DFT results

Within GGA-PBEsol, the band of the wag of OH2 bonded to La (mixed with the rock of OH2 bonded to La; one mode per cell) at the reacting site before the step La-O-H* + HfCl4 → La-O-HfCl3* + HCl (earlier: LaCp3 binds at O-H and loses Cp as CpH, then H2O replaces the grafted group's Cp with OH, releasing CpH (twice)) on α-cristobalite SiO2(101) with 4.9 single silanols per nm² (1.6 nm² cell) (remark: not checked against measurements; other bonds also changed, which the equation doesn't show; less sure, as it couples to atoms that were held; rough, from few k-points) is found to have an infrared intensity (per cell, summed over both in-plane directions) of 370 km/mol.